Simulation summary

Calculations on the Ir<sub>Ga</sub> defect in wurtzite gallium mononitride (charge -1, spin 3/2, about C3v symmetry, nucleus: Ga with 4 N at 1.91 to 1.95 Å, 3.25 Å from the atom with the most spin, mean of 3 alike) with r²SCAN on HSE06 geometries yield a ⁶⁹Ga quadrupole coupling constant of -10.2 MHz and a local spin population from Voronoi analysis of 0.010 electrons.